Simulation summary

r2SCAN predicts that YNbO2(SeO3)2 (space group Cmce) has a formation enthalpy of -2.14 eV per atom.